DFT results

Q: What does r2SCAN meta-GGA give for Au3Ca8As2 (Cmmm)?
A: The interband ε2 (0.5 eV) is 43, the interband ε2 (0.75 eV) is 27, the interband ε2 (1 eV) is 23, the interband ε2 (1.25 eV) is 12, the interband ε2 (1.5 eV) is 8.0 and the interband ε2 (2 eV) is 3.5.